Calculated properties

## Sc$_{2}$GaBN$_{4}$ [Imm2, no. 44]
DFT-PBEsol results
formation energy per atom: -0.70 eV per atom